tetragonal Ca2Rh5ZnP2 [P4/mbm] / r2SCAN / unscreened Drude plasma energy 2.97 eV / minimum unscreened ħω_p over polarizations 1.84 eV / lowest volume plasmon energy Ep 18.04 eV / solar absorptance αs (opaque) 45 % / T_vis of a 10 nm film 27 % / hyperbolic spectral bandwidth Δ(ħω) 0.00 eV
tetragonal Sc4RuPd [P4/mmm] / r2SCAN / fractional change in magnetic moment per fractional change in volume -1.56 / B 80.5 GPa
rhombohedral Cu3Se8 [R-3] / r2SCAN / Se–Se nearest-neighbor distance 2.31 Å / minimum copper–selenium bond distance d_min 2.55 Å
monoclinic Ba3RhAu [P21/m] / r2SCAN / Drude plasma frequency 2.06 eV / Fermi-surface rms average of vF 3.78 ×10⁵ m/s / bulk resistivity × electron mean free path 47.0 ×10⁻¹⁶ Ω m² / lowest free-carrier plasma energy 1.49 eV / largest principal plasma frequency 2.30 eV / product of bulk resistivity and mean free path (ρ0λ) along the optimal axis 39.0 ×10⁻¹⁶ Ω m²
monoclinic Cu2ZnSnTe3Se [Cm] / r2SCAN+rVV10 / mean Cu Bader volume 16.5 Å^3 / mean Zn Bader volume 16.6 Å^3 / mean Sn Bader volume 25.1 Å^3 / mean Te Bader volume 36.6 Å^3 / mean Se Bader volume 29.9 Å^3
Ta2MnFe5B2 [P4/mbm] / r2SCAN / number of electrons in occupied 2p states per B atom 2.8 / barycentre of the filled part of the B 2p band referenced to the Fermi energy -4.29 eV
rhombohedral SbSe2 [R-3m] / r2SCAN+rVV10 (remark: metallic, and in good metals electrons carry most of the heat) / K/μ 2.39 / longitudinal sound velocity 2.94 km/s / vt 1.52 km/s / Debye sound velocity vD 1.70 km/s / Debye temperature (ΘD) 170 K / minimum phonon thermal conductivity 0.37 W m-1 K-1
monoclinic Sr5Ca3Mn7FeO24 [Cm] / r2SCAN+U / Sr 4d contribution to N(EF) in states per eV per Sr atom 0.004 / Ca 3d contribution to N(EF) in states per eV per Ca atom 0.004 / Mn 3d contribution to N(EF) in states per eV per Mn atom 0.020 / Fe 3d contribution to N(EF) in states per eV per Fe atom 0.17 / O 2p contribution to N(EF) in states per eV per O atom 0.076
orthorhombic KAg3Cl6 [Cmmm] / HSE06 / calculated Eg 0.00 eV
orthorhombic SrPdGa2Ge [Cmcm] / r2SCAN / L* 76 / CIELAB a* 0.00 / CIELAB b* (+ yellow, − blue) 1 / chroma in the CIE L*a*b* colour space 1
Ca4As3 [Pbam] / r2SCAN+rVV10 / second-order elastic constant C11 86.2 GPa / second-order elastic constant C12 23.9 GPa / second-order elastic constant C13 26.9 GPa / second-order elastic constant C22 68.1 GPa / second-order elastic constant C23 32.2 GPa / second-order elastic constant C33 99.3 GPa
rhombohedral Sc8P3OS4 [R-3m] / r2SCAN / B0 107 GPa
cubic Rb2SeBr6 [Fm-3m] / r2SCAN+rVV10 shifted to the HSE06 gap / refractive index extrapolated to infinite wavelength 2.34 / ε∞ 5.45 / real refractive index (589 nm) 2.66 / photon energy at which the direct absorption coefficient reaches 1 μm⁻¹ 2.68 eV / calculated absorption onset relative to the band gap 0.34 eV / photon energy at which the direct absorption coefficient reaches 10 μm⁻¹ 2.72 eV
orthorhombic SrMgNiZn2 [Imm2] / r2SCAN / L* 86 / CIELAB a* -1 / CIELAB b* (+ yellow, − blue) 2 / chroma in the CIE L*a*b* colour space 2
MnFe7 [Im-3m] / r2SCAN / L* 75 / CIELAB a* 1 / CIELAB b* (+ yellow, − blue) 1 / chroma in the CIE L*a*b* colour space 1
La2Ag3Ga5 [Ibam] / r2SCAN / ε2^inter(0.5 eV) 84 / ε2^inter(0.75 eV) 50 / ε2^inter(1 eV) 30 / ε2^inter(1.25 eV) 21 / ε2^inter(1.5 eV) 20 / ε2^inter(2 eV) 18